tetragonal V5W2Cr (No. 139) by HISS → density of states within about 0.2 eV of the Fermi energy 0.813 states/eV per atom
monoclinic In3SbS6 (No. 11), (010) facet, 3.8 Å film by HSE06 hybrid DFT → calculated direct band gap 2.865 eV